Computed values

When SnGe7Si4 in P1 (-0.8% biaxial strain in the (001) plane) is calculated with GFN1-xTB (tight binding), the energy relative to the unstrained cell is 1.470 meV/atom and the mean in-plane stress, positive in tension is -1.233 GPa.
When Ga4HgP4Se in R3m (ε_biax = +1.5% in the (0001) plane, all other strains zero) is calculated with r2SCAN, the energy relative to the unstrained cell is 5.543 meV/atom and the mean in-plane stress, positive in tension is 2.626 GPa.
When Hf3Si2 in P4/mbm (ε_biax = -3% in the (110) plane, all other strains zero) is calculated with MACE-MPA-0 (machine-learned potential), the energy relative to the unstrained cell is 38.00 meV/atom and the mean in-plane stress, positive in tension is -12.54 GPa.
We ran HSE06 on ordered Sn0.125Ge0.625Si0.25 in Cmm2 (under biaxial strain of +3% in the (001) plane) and found that its energy relative to the unstrained cell is 17.17 meV/atom and its mean in-plane stress, positive in tension is 3.727 GPa.
When Br2ICl in C2/m (-3% biaxial strain in the (001) plane) is calculated with r2SCAN+D3(BJ), the energy relative to the unstrained cell is 3.542 meV/atom and the mean in-plane stress, positive in tension is -0.611 GPa.
When Ti6O in P-31m (-1% uniaxial strain along [11-20]) is calculated with GFN1-xTB (tight binding), the energy relative to the unstrained cell is 0.608 meV/atom and the uniaxial stress, positive in tension is -1.638 GPa.
We ran r2SCAN on ordered In0.5Al0.5Sb in R3m (under biaxial strain of +1.5% in the (0001) plane) and found that its energy relative to the unstrained cell is 4.723 meV/atom and its mean in-plane stress, positive in tension is 1.522 GPa.
We ran PBEsol on Rb2TiCl4Br2 in I4/mmm (+1.6% biaxial strain in the (001) plane) and found that its energy relative to the unstrained cell is 0.837 meV/atom and its mean in-plane stress, positive in tension is 0.282 GPa.
We ran LDA on Zn5CdSSe5 in Cm (under +3.6% shear between [001] and [010]) and found that its energy relative to the unstrained cell is 2.243 meV/atom and its shear stress is 0.901 GPa.
We ran rev-vdW-DF2 on 3R-MoS2 in R3m (-1.5% uniaxial strain along [11-20]) and found that its energy relative to the unstrained cell is 2.741 meV/atom and its uniaxial stress, positive in tension is -3.263 GPa.
We ran r2SCAN on SnAg2MgS4 in P-42m (under biaxial strain of -2% in the (001) plane) and found that its energy relative to the unstrained cell is 3.124 meV/atom and its mean in-plane stress, positive in tension is -1.062 GPa.
When SnGe5N8 in F-43m (+1.6% biaxial strain in the (001) plane, other dimensions held) is calculated with PET-MAD-S 1.6 (machine-learned potential), the energy relative to the unstrained cell is 7.834 meV/atom and the mean in-plane stress, positive in tension is 7.247 GPa.
When CaGeO3 perovskite in Pnma (+1% strain along [001], no Poisson relaxation) is calculated with PBEsol, the energy relative to the unstrained cell is 1.013 meV/atom and the uniaxial stress, positive in tension is 3.104 GPa.
When ordered Ga0.75Al0.25P0.25As0.75 in Pmm2 (under uniaxial strain of -1.5% in the [010] direction) is calculated with PBEsol+D3, the energy relative to the unstrained cell is 1.823 meV/atom and the uniaxial stress, positive in tension is -1.790 GPa.
When D022 Ni3V in I4/mmm (+1.6% strain along [001], no Poisson relaxation) is calculated with CHGNet 0.3.0 (machine-learned potential), the energy relative to the unstrained cell is 1.883 meV/atom and the uniaxial stress, positive in tension is 3.291 GPa.
When HfSrO3 in Cmcm (under biaxial strain of -1.5% in the (001) plane) is calculated with MACE-MPA-0+D3(BJ) (machine-learned potential), the energy relative to the unstrained cell is 5.603 meV/atom and the mean in-plane stress, positive in tension is -4.537 GPa.
When YLiCl4 in C2/m (under uniaxial strain of +1% in the [010] direction) is calculated with r2SCAN+D3(BJ)-ATM, the energy relative to the unstrained cell is 0.388 meV/atom and the uniaxial stress, positive in tension is 0.494 GPa.
When Ga4BAs5 in R3m (under uniaxial strain of +1% in the [11-20] direction) is calculated with r2SCAN+D4, the energy relative to the unstrained cell is 0.818 meV/atom and the uniaxial stress, positive in tension is 1.254 GPa.
We ran r2SCAN+SOC on ordered Ag2AuTa0.5Nb0.5S4 in P-4m2 (under biaxial strain of -1% in the (001) plane) and found that its energy relative to the unstrained cell is 1.046 meV/atom and its mean in-plane stress, positive in tension is -0.631 GPa.
We ran PBEsol on BC8 Si (+3% strain along [001], no Poisson relaxation) and found that its energy relative to the unstrained cell is 8.135 meV/atom and its uniaxial stress, positive in tension is 4.890 GPa.
When Ge5SnS5Te in P3m1 (under biaxial strain of -2.4% in the (0001) plane) is calculated with r2SCAN+rVV10 (remark: doubtful: it relaxed to a cell whose proportions differ from the given one's by over 8%), the energy relative to the unstrained cell is 0.424 meV/atom and the mean in-plane stress, positive in tension is -0.435 GPa.
We ran PBEsol on ThLi2Rb2O4 in C2/m (ε_biax = +2.25% in the (010) plane, all other strains zero) and found that its energy relative to the unstrained cell is 6.128 meV/atom and its mean in-plane stress, positive in tension is 2.585 GPa.
When RbCsTeF6 in P3 (under biaxial strain of -1% in the (0001) plane) is calculated with PBEsol, the energy relative to the unstrained cell is 0.429 meV/atom and the mean in-plane stress, positive in tension is -0.360 GPa.
When Pb2SrCs2Se4 in C2/m (under biaxial strain of -1.5% in the (001) plane) is calculated with r2SCAN, the energy relative to the unstrained cell is 2.184 meV/atom and the mean in-plane stress, positive in tension is -0.644 GPa.